Calculated properties

At the M06-2X level, CuAlSe2 (space group P63/mmc) shows a computed band gap of 4.0 eV. In experiments on CuAlSe2 (chalcopyrite, I-42d), the band gap is 2.7 eV (298 K).